With SCAN, we obtain for ordered ScGa0.5Al0.5O3 (P-6m2, #187) (-0.75% uniaxial deformation along [1-100]) an electron effective mass of 0.58 m₀.
Calculations on a 2D form of ordered GeSe0.25S1.75 with DFT (PBE) yield an electron effective mass of 0.29 m₀.
With r2SCAN meta-GGA, we obtain for CSi3O8 (C2/m, #12) (remark: doubtful: two programs disagree under PBEsol) an electron effective mass of 0.77 m₀.
Calculations on Bi2Al4O9 (Pbam, #55) with DFT (PBEsol) yield an electron effective mass of 0.56 m₀.
With DFT (PBE), we obtain for TiSnO4 (P-3m1) (at 2 GPa) an electron effective mass of 0.53 m₀.
Calculations on MgPb4Se3Te2 (Cm) (+0.75% shear strain between [100] and [010]) with DFT-LDA (remark: doubtful) yield an electron effective mass of 0.20 m₀.
Calculations on ordered Mg0.25Hg0.25Zn0.5Te (P-4m2, #115) (-1.5% uniaxial deformation along [100]) with r2SCAN meta-GGA yield an electron effective mass of 0.11 m₀.
Calculations on ordered Ga0.25Al0.75As (Cc, #9) with r2SCAN meta-GGA (remark: doubtful) yield an electron effective mass of 0.35 m₀.
With DFT (PBEsol), we obtain for GaB2N2P (Cm, #8) an electron effective mass of 0.67 m₀.
With r2SCAN meta-GGA, we obtain for MnGaS2I (P2/m) an electron effective mass of 0.62 m₀.
Calculations on beta-quartz GeO2 (P6222) with DFT (PBE) yield an electron effective mass of 0.37 m₀.
With DFT-LDA, we obtain for Al2GaP2As (P3m1, #156) ((10-10)-plane biaxial strain: -3%) an electron effective mass of 0.34 m₀.
Calculations on ordered Sn0.125Si0.875C (P3m1, #156) ((0001)-plane biaxial strain: -1.2%) with DFT (PBEsol) yield an electron effective mass of 0.38 m₀.
Calculations on Zn2GeSiN4 (P21) (+3% biaxial strain in the (001) plane, other dimensions held) with DFT (PBEsol) yield an electron effective mass of 0.23 m₀.
With r2SCAN meta-GGA, we obtain for InGa5P6 (P3m1, #156) (strained +5.4% in shear between [1-100] and [11-20]) an electron effective mass of 0.37 m₀.
With GLLB-SC, we obtain for ordered Mg0.5Zn0.5S0.5Se0.5 (Pmm2, #25) (+1% uniaxial deformation along [001]) an electron effective mass of 0.22 m₀.
With PW91, we obtain for YPb2TaO6 (Amm2, #38) an electron effective mass of 0.43 m₀.
Calculations on ordered W0.25Mo0.75Se0.75Te1.25 (P3m1, #156) with rev-vdW-DF2 (remark: doubtful) yield an electron effective mass of 0.47 m₀.
With rev-vdW-DF2, we obtain for orthorhombic SiS2 an electron effective mass of 0.91 m₀.
With optB88-vdW, we obtain for CaSnO2 (P4mm) an electron effective mass of 0.41 m₀.
Calculations on GaLuO3 (R3c, #161) with DFT-LDA yield an electron effective mass of 0.36 m₀.
With r2SCAN meta-GGA, we obtain for ordered YIn0.5Ga0.5O3 (P-6m2, #187) (uniaxial [11-20] strain of +2%, laterally clamped) an electron effective mass of 0.40 m₀.
With DFT (PBE), we obtain for cubic Bi2Sn2O7 (uniaxial [001] strain of +2%, laterally clamped) an electron effective mass of 0.39 m₀.
With GFN1-xTB (tight binding), we obtain for ordered Sn0.2Si0.8C (I-4, #82) (remark: doubtful) an electron effective mass of 0.44 m₀.